DFT results

## second transition state in the aqueous cleavage of the Si-Si bond of SiF3-SiH3 (a cluster model of silicon) by F⁻, 3 further explicit waters, etchant at 1 mol/L, associative path; at this point: Si-O forms
B3LYP-D4/C-PCM results
internuclear distance of the scissile Si–Si bond to the leaving group: 2.357 Å
magnitude of the unstable-mode frequency: 66 1/cm
d(Si–O) of the forming bond: 2.647 Å
angle between the incoming and leaving groups at the reaction center: 80 deg

## intermediate in the aqueous cleavage of the Si-Si bond of Si(OH)3-SiH3 (a cluster model of silicon) by HF2⁻, 4 further explicit waters, etchant at 1 mol/L, associative path; at this point: adduct
B3LYP-D4/C-PCM results
internuclear distance of the scissile Si–Si bond to the leaving group: 2.354 Å
internuclear separation R(Si–F) of the new bond: 1.765 Å
angle between the newly formed bond and the leaving-group bond: 87 deg

## second transition state in the aqueous cleavage of the Si-Si bond of SiF2-Si on an edge of a ten-atom cage cut from silicon and capped with H, as on a (100) face (a cluster model of silicon) by HF, 3 further explicit waters, etchant at 1 mol/L, associative path; at this point: Si-Si breaks and 2 H transfers
B3LYP-D4/C-PCM results
internuclear distance of the scissile Si–Si bond to the leaving group: 4.415 Å
magnitude of the unstable-mode frequency: 384 1/cm

## the first transition state in the aqueous oxidation of the Si-Si bond of SiF-Si under the dimer of a nine-atom cage cut from Si(100) and capped with H (a cluster model of silicon) by HO2⁻, 3 further explicit waters, etchant at 1 mol/L, multistep oxidation; at this point: Si-O forms
B3LYP-D4/C-PCM results
internuclear distance of the scissile Si–Si bond to the leaving group: 2.349 Å
magnitude of the unstable-mode frequency: 70 1/cm
d(Si–O) of the forming bond: 2.524 Å
angle between the incoming and leaving groups at the reaction center: 74 deg

## first transition state in the aqueous cleavage of the Si-Si bond of SiH(SiH3)(OH)-SiH3 (a cluster model of silicon) by water, 3 further explicit waters, in pure water, associative path; at this point: Si-O forms and 2 H transfers
B3LYP-D4/C-PCM results
internuclear distance of the scissile Si–Si bond to the leaving group: 2.361 Å
magnitude of the unstable-mode frequency: 631 1/cm
d(Si–O) of the forming bond: 1.849 Å
angle between the incoming and leaving groups at the reaction center: 94 deg

## first intermediate in the aqueous cleavage of the Si-Si bond of Si(OH)3-SiH3 (a cluster model of silicon) by F⁻, 6 further explicit waters, etchant at 1 mol/L, associative path; at this point: adduct
B3LYP-D4/C-PCM results
internuclear distance of the scissile Si–Si bond to the leaving group: 2.359 Å
internuclear separation R(Si–F) of the new bond: 1.793 Å
angle between the newly formed bond and the leaving-group bond: 85 deg

## second transition state in the aqueous cleavage of the Si-Si bond of SiH2(OH)-Si(SiH3)2GeH3 (a cluster model of SiGe) by water, 3 further explicit waters, in pure water, direct path with no adduct; at this point: H transfer
B3LYP-D4/C-PCM results
internuclear distance of the scissile Si–Si bond to the leaving group: 4.221 Å
magnitude of the unstable-mode frequency: 917 1/cm

## first transition state in the aqueous cleavage of the Si-Si bond of SiH(SiH3)(OH)-SiH3 (a cluster model of silicon) by OH⁻, 3 further explicit waters, etchant at 1 mol/L, associative path; at this point: Si-O forms
B3LYP-D4/C-PCM results
internuclear distance of the scissile Si–Si bond to the leaving group: 2.344 Å
magnitude of the unstable-mode frequency: 127 1/cm
d(Si–O) of the forming bond: 2.382 Å
angle between the incoming and leaving groups at the reaction center: 78 deg

## the first intermediate in the aqueous cleavage of the Si-Si bond of Si(SiH3)(OH)F-SiH3 (a cluster model of silicon) by OH⁻, 3 further explicit waters, etchant at 1 mol/L, associative path; at this point: adduct
B3LYP-D4/C-PCM results
internuclear distance of the scissile Si–Si bond to the leaving group: 2.361 Å

## intermediate in the aqueous cleavage of the Si-Si bond of Si(OH)3-SiH3 (a cluster model of silicon) by HF, 6 further explicit waters, etchant at 1 mol/L, associative path; at this point: adduct
B3LYP-D4/C-PCM results
internuclear distance of the scissile Si–Si bond to the leaving group: 2.353 Å
internuclear separation R(Si–F) of the new bond: 1.789 Å
angle between the newly formed bond and the leaving-group bond: 86 deg

## first intermediate in the aqueous cleavage of the Si-Si bond of Si(SiH3)2(OH)-SiH3 (a cluster model of silicon) by F⁻, 1 further explicit water, etchant at 1 mol/L, associative path; at this point: adduct
B3LYP-D4/C-PCM results
internuclear distance of the scissile Si–Si bond to the leaving group: 2.341 Å
internuclear separation R(Si–F) of the new bond: 2.323 Å
angle between the newly formed bond and the leaving-group bond: 75 deg

## first transition state in the aqueous cleavage of the Si-Si bond of SiHF2-SiH3 (a cluster model of silicon) by F⁻, 3 further explicit waters, etchant at 1 mol/L, associative path; at this point: Si-F forms
B3LYP-D4/C-PCM results
internuclear distance of the scissile Si–Si bond to the leaving group: 2.341 Å
magnitude of the unstable-mode frequency: 32 1/cm
d(Si–F) of the forming bond: 3.032 Å
angle between the incoming and leaving groups at the reaction center: 62 deg

## first transition state in the aqueous cleavage of the Si-Si bond of SiH-Si across the dimer of a nine-atom cage cut from Si(100) and capped with H (a cluster model of silicon) by OH⁻, 3 further explicit waters, etchant at 1 mol/L, associative path; at this point: Si-O forms
B3LYP-D4/C-PCM results
internuclear distance of the scissile Si–Si bond to the leaving group: 2.362 Å
magnitude of the unstable-mode frequency: 119 1/cm
d(Si–O) of the forming bond: 2.365 Å
angle between the incoming and leaving groups at the reaction center: 81 deg

## the gas-phase addition MoO2I2 + Si2H6 → MoO(SiH3O)(SiH3)I2
ωB97X-D3(BJ) results
cleaved Si-Si bond distance in the product: 4.76 Å
Mayer bond order of the broken Si–Si bond in the product: 0.00
Mo–Si internuclear separation for the product's new bond: 2.59 Å
Mayer bond index for the Mo-Si bond formed in the product: 0.85
Si–O internuclear separation for the product's new bond: 1.67 Å
Mayer bond index for the Si-O bond formed in the product: 0.96

## second transition state in the aqueous cleavage of the Si-Si bond of Si(SiH3)F2-SiH3 (a cluster model of silicon) by water (helped by HF), 3 further explicit waters, etchant at 1 mol/L, associative path; at this point: Si-Si breaks
B3LYP-D4/C-PCM results
internuclear distance of the scissile Si–Si bond to the leaving group: 3.365 Å
magnitude of the unstable-mode frequency: 75 1/cm

## gas-phase silylation SiHCl3 + SiHCl3 → Si2Cl6 + H2
ωB97X-D3(BJ) results
Si-Si distance (new bond in the first product): 2.31 Å
Si-Si Mayer bond order (new bond in the first product): 0.90
Hirshfeld charge q(Si) at the first product's reaction site: 0.24 e
d(H–H) of the new bond in the second product: 0.76 Å
Mayer bond order of the new H-H bond in the second product: 1.00

## formation of Ru(C6H6)(SiH3)2 from Ru(C6H6) and Si2H6 by gas-phase oxidative addition
ωB97X-D3(BJ) results
remark: a species has a lower, rearranged form; the bond is only partly broken in the product; a species is a high-lying triplet, not what would really form
cleaved Si-Si bond distance in the product: 2.78 Å
Mayer bond order of the broken Si–Si bond in the product: 0.34
Ru-Si distance (shorter new bond in the product): 2.37 Å
Ru-Si Mayer bond order (shorter new bond in the product): 0.82
Ru-Si distance (longer new bond in the product): 2.39 Å
Ru-Si Mayer bond order (longer new bond in the product): 0.81

## second transition state in the aqueous cleavage of the Si-Si bond of SiF2-Si on an edge of a ten-atom cage cut from silicon and capped with H, as on a (100) face (a cluster model of silicon) by water, 3 further explicit waters, in pure water, associative path; at this point: Si-Si breaks
B3LYP-D4/C-PCM results
internuclear distance of the scissile Si–Si bond to the leaving group: 3.388 Å
magnitude of the unstable-mode frequency: 77 1/cm

## first transition state in the aqueous oxidation of the Si-Si bond of Si(OH)3-SiH2BH3⁻ (a cluster model of boron-doped silicon) by H2O2, 3 further explicit waters, etchant at 1 mol/L, multistep oxidation; at this point: Si-O forms and 2 H transfers
B3LYP-D4/C-PCM results
internuclear distance of the scissile Si–Si bond to the leaving group: 2.362 Å
magnitude of the unstable-mode frequency: 588 1/cm
d(Si–O) of the forming bond: 1.917 Å
angle between the incoming and leaving groups at the reaction center: 88 deg

## third intermediate in the aqueous cleavage of the Si-Si bond of Si(SiH3)F2-SiH3 (a cluster model of silicon) by HF2⁻, 3 further explicit waters, etchant at 1 mol/L, associative path; at this point: with the bond broken and a new group on the center
B3LYP-D4/C-PCM results
internuclear distance of the scissile Si–Si bond to the leaving group: 5.186 Å

## second transition state in the aqueous cleavage of the Si-Si bond of SiH(OH)-SiH2 in the ring SiH(OH)(SiH2)4 (a cluster model of amorphous silicon) by F⁻, 3 further explicit waters, etchant at 1 mol/L, associative path; at this point: Si-Si breaks
B3LYP-D4/C-PCM results
internuclear distance of the scissile Si–Si bond to the leaving group: 3.150 Å
magnitude of the unstable-mode frequency: 97 1/cm

## second transition state in the aqueous oxidation of the Si-Si bond of SiF-Si under the dimer of a nine-atom cage cut from Si(100) and capped with H (a cluster model of silicon) by H2O2, 3 further explicit waters, etchant at 1 mol/L, multistep oxidation; at this point: Si-O forms, Si-Si breaks, O-O breaks and 2 H transfers
B3LYP-D4/C-PCM results
internuclear distance of the scissile Si–Si bond to the leaving group: 2.499 Å
magnitude of the unstable-mode frequency: 413 1/cm

## second transition state in the aqueous cleavage of the Si-Si bond of SiHF-Si on an edge of a ten-atom cage cut from silicon and capped with H, as on a (100) face (a cluster model of silicon) by HF, 3 further explicit waters, etchant at 1 mol/L, associative path; at this point: Si-Si breaks
B3LYP-D4/C-PCM results
internuclear distance of the scissile Si–Si bond to the leaving group: 2.942 Å
magnitude of the unstable-mode frequency: 40 1/cm

## first transition state in the aqueous cleavage of the Si-Si bond of Si(OH)-Si across the dimer of a nine-atom cage cut from Si(100) and capped with H (a cluster model of silicon) by OH⁻, 3 further explicit waters, etchant at 1 mol/L, direct path with no adduct; at this point: Si-O forms and Si-Si breaks
B3LYP-D4/C-PCM results
internuclear distance of the scissile Si–Si bond to the leaving group: 2.418 Å
magnitude of the unstable-mode frequency: 66 1/cm
d(Si–O) of the forming bond: 2.699 Å
angle between the incoming and leaving groups at the reaction center: 178 deg